DFT results

ordered In1.5Ga0.5Al2N3P (Cm) by HSE06 (remark: doubtful: it includes the strain energy of another functional's geometry) → energy of mixing ΔE_mix (reference states: Ga2Al2N3P and In2Al2N3P, both in space group Cmm2) 15.53 meV atom⁻¹